DFT results

amorphous SiO₂ film surface with an areal OH density of 4.1/nm², reaction O-H* + GaCl3 → O-GaCl2* + HCl at a full inhibitor layer of (dimethylamino)trimethylsilane (bound by SiMe3(NMe2) + H* → SiC3H9* + C2H7N; 2.8 per nm²), 1.45 nm² periodic slab, gas held at 10 Pa by transition-state theory on optB88-vdW//r2SCAN+rVV10 (remark: not checked against measurements; includes a rearrangement of the surface; one patch of a glass that a learned potential made; the slab has a lower form; with estimated vibrations) → Arrhenius activation energy at 250 °C, relative to the adsorbed state 0.90 eV, log k (base 10, k in s⁻¹) for the surface reaction from the adsorbed state at 250 °C 4.4, common logarithm of the rate coefficient for the reverse process (per second) at 250 °C 11.1, log10 of the reaction probability per surface collision at 250 °C -6.4
bare TiN(100), reaction C8H17S* → C8H16 + SH* at a full inhibitor layer of 1-octanethiol (bound by OctSH → C8H17S* + ½ H2; 5.6 per nm²), 1.78 nm² cell by transition-state theory on r2SCAN+rVV10 (remark: this method missed its lab check on layers' densities and losses; with estimated vibrations) → log₁₀ of the net reaction rate per surface site (s⁻¹) at 150 °C, side reactions ignored -22.5, log₁₀ of the net reaction rate per surface site (s⁻¹) at 250 °C, side reactions ignored -15.6, log₁₀ of the net reaction rate per surface site (s⁻¹) at 350 °C, side reactions ignored -10.9, log₁₀ of the net reaction rate per surface site (s⁻¹) at 450 °C, side reactions ignored -7.5
amorphous HfO₂ film surface with an areal OH density of 6.7/nm², reaction O-H* + SiMe2(nOct)(NMe2) → O-SiMe2(nOct)* + HNMe2 (SiMe2(nOct)(NMe2) = (dimethylamino)dimethyl(octyl)silane), 2.39 nm² periodic slab, gas held at 10 Pa by transition-state theory on optB88-vdW//r2SCAN+rVV10 (remark: r2SCAN+rVV10 missed its lab check on sticking probabilities; a lower path may exist; includes a rearrangement of the surface; one patch of a glass that a learned potential made) → log₁₀ of the net reaction rate per surface site (s⁻¹) at 150 °C, side reactions ignored -9.3, log₁₀ of the net reaction rate per surface site (s⁻¹) at 250 °C, side reactions ignored -5.6, log₁₀ of the net reaction rate per surface site (s⁻¹) at 350 °C, side reactions ignored -3.4, log₁₀ of the net reaction rate per surface site (s⁻¹) at 450 °C, side reactions ignored -3.5
clean (0001) surface of ruthenium, reaction C8H17S* → C8H16 + SH* at a full inhibitor layer of 1-octanethiol (bound by OctSH → C8H17S* + ½ H2; 5.7 per nm²), A = 1.57 nm² per cell by r2SCAN+rVV10 → QTAIM charge of the reacting S atom at the transition state -0.54 e, QTAIM charge of the reacting H atom at the transition state 0.17 e
bare W(110), reaction [C6H6N]* + Hf(MeCp)2Me(OMe) → Me* + [C6H6N]Hf(MeCp)2(OMe)* (Hf(MeCp)2Me(OMe) = methoxo(methyl)bis(methylcyclopentadienyl)hafnium) at a full inhibitor layer of aniline (bound by aniline → C6H6N* + ½ H2; 2.7 per nm²), 1.48 nm² cell, gas at 10 Pa by transition-state theory on optB88-vdW//r2SCAN+rVV10 (remark: not checked against measurements; an unconfirmed saddle; with estimated vibrations) → log₁₀ of the net reaction rate per surface site (s⁻¹) at 150 °C, side reactions ignored -8.0, log₁₀ of the net reaction rate per surface site (s⁻¹) at 250 °C, side reactions ignored -7.5, log₁₀ of the net reaction rate per surface site (s⁻¹) at 350 °C, side reactions ignored -7.4
clean (111) surface of copper, reaction CoCp(CO)2 → Co(C5H5)(CO)* + CO* (CoCp(CO)2 = dicarbonyl(cyclopentadienyl)cobalt) at a full inhibitor layer of butanethiol (bound by BuSH → C4H9S* + ½ H2; 6.1 per nm²), less one molecule per cell,, A = 1.48 nm² per cell by rev-vdW-DF2//r2SCAN+rVV10 (remark: not checked against measurements) → ΔE, separated reactants → adsorbed products 1.43 eV